Q: What does r2SCAN+rVV10 give for a gain peak (mostly the Ge-H stretch of GeH3 bonded to Si) in the infrared difference spectrum (after less before, reacting groups only, field normal to the surface, 20 cm-1 line width) of the step GeH4(g) → GeH3* + H* (at the two atoms of one dimer (bare Si and bare Si)) on clean Si0.75Ge0.25(001)-2×1 (2.4 nm² cell) (remark: not checked against measurements; this method's intensities are noisy on Si and Ge, and weak ones by twofold or more; the product may have lower forms)?
A: The increase in infrared intensity per cell (equivalent single line of the same height) is 29 km/mol.

Q: What does r2SCAN+rVV10 give for a gain peak (mostly the antisymmetric Si-H stretch of SiH2 bonded to Si) in the infrared difference spectrum (after less before, reacting groups only, field normal to the surface, 20 cm-1 line width) of the step Si2H6(g) → Si2H5* + H* (at the two atoms of one dimer (bare Si and bare Ge)) on (2×1) reconstruction of clean Si(001) (computational cell 2.4 nm² in area) (remark: not checked against measurements; this method's intensities are noisy on Si and Ge, and weak ones by twofold or more; the product may have lower forms)?
A: The increase in infrared intensity per cell (equivalent single line of the same height) is 40 km/mol.

Task: estimate the r2SCAN+rVV10 result for a gain peak (mostly the antisymmetric N-H stretch of NH2 bonded to Si; the higher in wavenumber of 2 such) in the infrared difference spectrum (after less before, reacting groups only, field normal to the surface, 20 cm-1 line width) of the step N-H* + HfCl4 → N-HfCl3* + HCl on NH2-terminated α-cristobalite SiO2(101) (4.9 NH2/nm²) (computational cell 1.6 nm² in area) (remark: not checked against measurements; one of several forms of this termination; the product may have lower forms).
Answer: increase in infrared intensity per cell (equivalent single line of the same height) 2.3 km/mol

Task: estimate the r2SCAN+rVV10 result for a gain peak (mostly the O-H stretch of hydrogen-bonded OH bonded to two Al) in the infrared difference spectrum (after less before, reacting groups only, field normal to the surface, 20 cm-1 line width) of the step O-H* + MoCl5 → O-MoCl4* + HCl on surface-hydroxylated α-Al2O3(0001) with bridge-bonded OH at an areal density of 15.3 nm⁻² (computational cell 1.4 nm² in area) (remark: not checked against measurements; the product may have lower forms).
Answer: increase in infrared intensity per cell (equivalent single line of the same height) 12 km/mol

Q: What does r2SCAN+rVV10 give for a gain peak (mostly the bend of NH bonded to two Si) in the infrared difference spectrum (after less before, reacting groups only, field normal to the surface, 20 cm-1 line width) of the step N-H* + MoCl5 → N-MoCl4* + HCl on β-Si3N4(0001) with 6.0 NH2/nm² and 6.0 NH/nm² (computational cell 1.5 nm² in area) (remark: not checked against measurements; the product may have lower forms)?
A: The increase in infrared intensity per cell (equivalent single line of the same height) is 20 km/mol.

Q: What does r2SCAN+rVV10 give for a gain peak (mostly the umbrella of CH3 bonded to O) in the infrared difference spectrum (after less before, reacting groups only, field normal to the surface, 20 cm-1 line width) of the step O-H* + Hf(OMe)4 → O-Hf(OMe)3* + MeOH on hydroxylated (-111)-oriented monoclinic HfO2 surface with 2.3 × 10¹⁴ terminal and 2.3 × 10¹⁴ bridging OH per cm² (computational cell 1.3 nm² in area) (remark: not checked against measurements; the product may have lower forms)?
A: The increase in infrared intensity per cell (equivalent single line of the same height) is 2.3 km/mol.

Task: estimate the r2SCAN+rVV10 result for a gain peak (mostly the symmetric As-H stretch of AsH2 bonded to Ge) in the infrared difference spectrum (after less before, reacting groups only, field normal to the surface, 20 cm-1 line width) of the step AsH3(g) + H* → AsH2* + H2(g) (at a surface Ge atom) on H-terminated Ge(111) (computational cell 1.2 nm² in area) (remark: not checked against measurements; this method's intensities are noisy on Si and Ge, and weak ones by twofold or more; the product may have lower forms).
Answer: increase in infrared intensity per cell (equivalent single line of the same height) 2.6 km/mol

Task: estimate the r2SCAN+rVV10 result for a gain peak (mostly the symmetric Ge-H stretch of GeH3 bonded to Si) in the infrared difference spectrum (after less before, reacting groups only, field normal to the surface, 20 cm-1 line width) of the step Ge2H6(g) → GeH3* + GeH3* (at the two atoms of one dimer (bare Si and bare Si)) on (001)-oriented Si0.25Ge0.75 (2×1 surface, H-capped apart from the active site) (computational cell 2.5 nm² in area) (remark: not checked against measurements; this method's intensities are noisy on Si and Ge, and weak ones by twofold or more; the product may have lower forms).
Answer: increase in infrared intensity per cell (equivalent single line of the same height) 60 km/mol

Q: What does r2SCAN+rVV10 give for a gain peak (mostly the symmetric C-H stretch of CH3 bonded to Si; the lower in wavenumber of 2 such) in the infrared difference spectrum (after less before, reacting groups only, field normal to the surface, 20 cm-1 line width) of the step O-H* + SiMe3(NMe2) → O-SiMe3* + HNMe2 on hydroxylated bixbyite In2O3(111), with 3.4 bridging OH per nm² (1.8 nm² cell) (remark: not checked against measurements; noisy force constants; the product may have lower forms)?
A: The increase in infrared intensity per cell (equivalent single line of the same height) is 1.6 km/mol.

Q: What does r2SCAN+rVV10 give for a gain peak (mostly the symmetric N-H stretch of NH2 bonded to Al) in the infrared difference spectrum (after less before, reacting groups only, field normal to the surface, 20 cm-1 line width) of the step N-H* + Hf(NEtMe)4 → N-Hf(NEtMe)3* + HNEtMe on (10-10) face of AlN whose topmost Al atoms each carry one NH2 and whose topmost N atoms each carry one H (computational cell 0.9 nm² in area) (remark: not checked against measurements; noisy force constants; the product may have lower forms)?
A: The increase in infrared intensity per cell (equivalent single line of the same height) is 5.8 km/mol.